formula, space group, method, result
Tl₄I₃F, Immm, r2SCAN+rVV10, hole mass (along b) 0.40 m_e; hole mass (along a) 0.45 m_e; hole mass (along c) 0.62 m_e
NaSe₂, I-42d, r2SCAN+rVV10, hole mass (in the ab plane) 7.5 m_e; hole mass (along c) 4.7 m_e
Na₂PmAcTe₄, P2/m, r2SCAN+rVV10, hole mass (normal to the bc plane) 0.50 m_e; hole mass (along c) 1.6 m_e; hole mass (along b) 1.6 m_e
C9H10N2O, P-1, r2SCAN+rVV10, hole mass (at 13° from a) 3.4 m_e; hole mass (at 10° from c) 8.4 m_e; hole mass (at 2° from the normal to the ac plane) 45 m_e
Cs₂HfIBr₅, I4mm, r2SCAN+rVV10, hole mass (in the ab plane) 1.7 m_e; hole mass (along c) 0.77 m_e
K₂(ClF₄)(HF₂), P-1, r2SCAN, hole mass (at 20° from a) 6.8 m_e; hole mass (along [111]) 11 m_e; hole mass (at 22° from b) 15 m_e
MnGa₂I₆Cl₂, C2/m, r2SCAN+U+rVV10, hole mass (at 19° from [10−1]) 1.8 m_e; hole mass (along b) 2.5 m_e; hole mass (at 19° from [101]) 8.8 m_e
Fr₂MnTe₂, Ibam, r2SCAN+rVV10, hole mass (along c) 2.9 m_e; hole mass (along a) 3.1 m_e
Y4Te3Se4, C2/m, r2SCAN+rVV10, hole mass (along b) 0.49 m_e; hole mass (at 14° from [101]) 0.84 m_e; hole mass (at 14° from [10−1]) 1.1 m_e
PbMgI₄, C2/m, r2SCAN+rVV10, hole mass (at 9° from c) 0.45 m_e; hole mass (along b) 1.2 m_e; hole mass (at 9° from the normal to the bc plane) 1.4 m_e
CoFe(PO₄)₂, P1, r2SCAN+U, hole mass (along [01−1]) 2.8 m_e; hole mass (at 20° from the normal to the bc plane) 3.2 m_e; hole mass (along [111]) 10 m_e
CsMnP₄O₁₂, P2₁, r2SCAN+U, hole mass (along b) 4.8 m_e; hole mass (along a) 16 m_e
Na₂PdS₂, Immm, r2SCAN, hole mass (along b) 1.2 m_e; hole mass (along a) 1.3 m_e; hole mass (along c) 1.5 m_e
LaSAt, R-3m, r2SCAN+rVV10, hole mass (in the ab plane) 1.4 m_e; hole mass (along c) 0.56 m_e
Sc7BCl12, R3, r2SCAN, hole mass (in the ab plane) 10 m_e; hole mass (along c) 7.3 m_e
RbKSiSe₃, C2/m, r2SCAN+rVV10, hole mass (along b) 1.4 m_e; hole mass (at 4° from the normal to the ab plane) 1.6 m_e; hole mass (at 4° from a) 3.0 m_e